At the HISS level, BaIrNiSi2 (I-4m2) shows a density of states N(E) averaged over approximately E_F ± 0.4 eV of 0.395 states/eV per atom.
According to HISS, an atomically thin sheet of tetragonal BiSrSe2F (P4/nmm) (number of layers: 2) has an ionization potential (IP) of 5.6 eV.
According to PBEsol+DMFT, Ti3InN (Pm-3m) has a largest persistent d-electron local moment in the paramagnet of 0.267 μ_B and an instantaneous d-shell moment (maximum over sites) of 1.624 μ_B.
According to DFT-HSE06, trigonal V2TiBaO8 (10-10) (P-3m1) (14.3 Å thick film) has an electron affinity (EA) of 4.8 eV.
According to DFT-HSE06, tetragonal B3N2P (100) (I-4m2) (6.9 Å thick film) has an electron affinity (EA) of 4.2 eV.
According to DFT-PBEsol, a neutral Cr antisite on the Cu site in cubic copper chromite (CuCr2O4) (Fd-3m) (28-atom host supercell) has a density of states N(E) averaged over approximately E_F ± 0.4 eV of 0.486 states/eV per atom, an electron spin polarization in an energy window around E_F of 96.36 %, a total magnetization of the cell of 25 μ_B and a maximum atom-resolved spin moment of 2.556 μ_B.
According to r2SCAN+D3(BJ), the neutral La self-interstitial in trigonal Al2Ga2YLa (P-3m1) (24-atom host supercell) has a density of states N(E) averaged over approximately E_F ± 0.4 eV of 0.382 states/eV per atom.
According to r2SCAN+SOC, monoclinic Sn4Ag2Ni3Pd3 (P2/m) has a density of states N(E) averaged over approximately E_F ± 0.4 eV of 0.357 states/eV per atom.
According to DFT-PBEsol, rhombohedral Y4TeSe2 (R-3m) has a density of states N(E) averaged over approximately E_F ± 0.4 eV of 0.605 states/eV per atom, an isotropic shear modulus μ (Hill approximation) of 33.74 GPa, a Young's modulus E in the Hill approximation of 86.77 GPa, a c11 of 114.9 GPa, a c12 of 27.39 GPa and a c13 of 54.79 GPa.
At the DFT-PBEsol level, monoclinic InAgBaP2 (110) (C2/m) (8.1 Å thick film) shows an ionization potential (IP) of 3.4 eV.
According to DFT-PBEsol, a neutral Fe antisite on the Mn site (8-fold site) in tetragonal Ni4FeMn5 (P4/m) (relative to the pure elements, supercell of 30 atoms) has a defect formation energy of 0.2 eV.
According to WC, a substitutional P impurity at the N site in cubic sodium nitride (Na3N) (Pm-3m) (1 out of 8) has a density of states N(E) averaged over approximately E_F ± 0.4 eV of 0.587 states/eV per atom.
At the DFT-HSE06 level, orthorhombic AlCu2Ag (001) (Pmmn) (14.0 Å thick film) (remark: doubtful) shows a workfunction of 4.3 eV.
According to DFT-HSE06, trigonal MoW9Ta2 (10-10) (P-3m1) (11.6 Å thick film) has a calculated E_g of 0.0 eV.
According to DFT-HSE06, a substitutional Pb impurity at the As site (5-fold site) in orthorhombic Pd4La2As3Te (C222) (1 out of 9) has a density of states N(E) averaged over approximately E_F ± 0.4 eV of 0.349 states/eV per atom.
At the DFT-r2SCAN level, a neutral vanadium antisite on the Si site (next to 2 Hf, 2 Si and 4 Ti) in triclinic VTi2HfSi8 (P1) (36-atom host supercell) shows a mean outward NN displacement Δr around the defect of -0.024 angstrom and a maximum host-atom displacement of 0.322 angstrom.
At the DFT-PBEsol level, tetragonal In2AgCa3 (110) (P4/mmm) (10.5 Å thick film) (remark: doubtful) shows a density of states N(E) averaged over approximately E_F ± 0.2 eV of 0.494 states/eV per atom.
According to MACE-MPA-0 (machine-learned potential), Ge4Sb2Te5Se (Pm) (remark: doubtful: it includes the strain energy of another functional's geometry) has a formation energy of 0.0 eV atom⁻¹.
At the SevenNet-l3i5 (machine-learned potential) level, orthorhombic Y2Sb (001) (Pnma) (14.4 Å thick film) shows a surface energy of 0.7 J/m^2.
At the DFT-r2SCAN level, monoclinic Mo3WTa (010) (Cm) (4.5 Å thick film) shows a mean nearest-neighbour (NN) spacing of 2.563 angstrom, a height difference between the highest and lowest nuclei in the film of 2.353 angstrom and a shortest interatomic distance of 2.534 angstrom.
According to r2SCAN+rVV10, W substituting for Mg in Mg2C3 (C2/m) (1 in 16) has a substitutional energy of 3.2 eV.
According to DFT-r2SCAN, the (010) surface of Hf2NiSi2 (C2/m) (7.7 Å film) has a surface energy of 2.5 J/m^2.
At the DFT-HSE06 level, a (0001) film of Mg3Bi2 (about 14 Å thick, with Sb for the outermost Bi) shows an electron affinity (EA) of 4.9 eV.
At the r2SCAN+D3(BJ)+SOC level, Sn substituting for In in CuIn (P63/mmc) (1 in 12) (remark: doubtful: it includes the strain energy of another functional's geometry) shows a substitutional energy of 0.2 eV.
At the WC level, rhombohedral ScMgS2 (11-20) (R-3m) (3.6 Å thick film) shows a workfunction of 2.7 eV.
At the DFT-r2SCAN level, KNaTeBr6 (P312) shows a volume of 37 Å³/atom.
According to DFT-r2SCAN, a neutral vacant Cl site in cubic FeNaFr2Cl6 (Fm-3m) (30-atom host supercell) has a calculated maximum bandgap in the neighbourhood of the Fermi energy of 1.393 eV and a calculated energy of the lowest unoccupied state relative to the highest occupied state of 0.000 eV.
At the HISS level, Cd3ZnS3Se (Cm) shows a calculated smallest direct gap of 2.393 eV and a harmonic mean of the directional hole effective masses of 0.467 m₀.
At the DFT-HSE06 level, cristobalite-type germanium dioxide (101) (P4_12_12) (4.1 Å thick film) shows a mean nearest-neighbour (NN) spacing of 1.756 angstrom, a height difference between the highest and lowest nuclei in the film of 2.493 angstrom and a shortest interatomic distance of 1.741 angstrom.
At the DFT-r2SCAN level, a neutral vacant Na site (5-fold site) in monoclinic In2Na2SiS6 (Cc) (44-atom host supercell) shows a total magnetization of the cell of 1 μ_B and a maximum atom-resolved spin moment of 0.309 μ_B.
At the SevenNet-l3i5 (machine-learned potential) level, hexagonal La2RbCsO4 (11-20) (P-6m2) (3.7 Å thick film) shows a surface energy of 0.3 J/m^2.
At the DFT-r2SCAN level, a neutral Pt antisite on the In site in tetragonal InZnPt2Sr (I-4m2) (25-atom host supercell) shows a density of states N(E) averaged over approximately E_F ± 0.4 eV of 0.407 states/eV per atom.